* Ti3Ni3Sb4 (space group I-43d): r²SCAN+rVV10 shear modulus 47 GPa, Young's modulus E 126 GPa
* Ni2PtO6 (space group P-31m): r²SCAN+rVV10 shear modulus 52 GPa, Young's modulus E 131 GPa